Simulation summary

compound & system & functional & remark & result \\
\hline
4H-silicon carbide & complex formed by a substitutional nitrogen impurity at the carbon site and a substitutional oxygen impurity at the carbon site (N$_{C}$–O$_{C}$), most favourable atomic arrangement for each defect charge & HSE06 & not checked against measurements & lowest eigenvalue of the elastic dipole tensor in charge state -1, with the Fermi level at the VBM (positive for lattice expansion) -3.1 eV; middle eigenvalue of the elastic dipole tensor, charge state -1, E$_{F}$ at the valence band maximum (positive for lattice expansion) 6.9 eV; largest eigenvalue of the defect force-dipole tensor at charge -1, with the Fermi level at the valence band edge (positive when the defect expands the lattice) 17.0 eV \\
Si (silicon) & substitutional tantalum (Ta$_{Si}$), most favourable atomic arrangement for each defect charge & r2SCAN & - & lowest eigenvalue of the elastic dipole tensor in charge state +1, with the Fermi level at the VBM (positive for lattice expansion) -10.5 eV; middle eigenvalue of the elastic dipole tensor, charge state +1, E$_{F}$ at the valence band maximum (positive for lattice expansion) 6.3 eV; largest eigenvalue of the defect force-dipole tensor at charge +1, with the Fermi level at the valence band edge (positive when the defect expands the lattice) 6.3 eV \\